We ran ωB97X-D3(BJ) on gaseous SrMe⁻ (singlet, anion of: methylstrontium) and found that its Sr–C distance is 2.575 angstrom. When gaseous SrCp⁻ (singlet, anion of: (cyclopentadienyl)strontium) is calculated with ωB97X-D3(BJ), the center–ligand internuclear distance R(Sr–C) is 2.843 angstrom.